With HSE06, we obtain for ScTlF6 (R-3) a calculated minimum vertical band gap of 6.313 eV.
Calculations on B2 RuV (biaxially strained by +1.5% in the (110) plane) with LDA yield a calculated electronic band gap of 0.00 eV. Experiment gives unstrained RuV (CsCl type, Pm-3m) a band gap of 0 eV (a metal, no gap).
Calculations on GaCd2CuS4 (I-4) with HSE12s (remark: without LO-TO splitting) yield a maximum zone-center phonon frequency (no LO-TO splitting) of 351 cm-1.
Calculations on GaIn3Se4 (R3m) with rev-vdW-DF2 yield a calculated electronic band gap of 0.26 eV.